At the PBEsol level, SrAuAs [P-6m2, hexagonal] (remark: without LO-TO splitting) shows a highest-frequency Γ mode without LO–TO splitting of 172 cm⁻¹.

According to HSE06, Pd3In [Pmmn] (remark: without LO-TO splitting) has a highest-frequency Γ mode without LO–TO splitting of 200 cm⁻¹.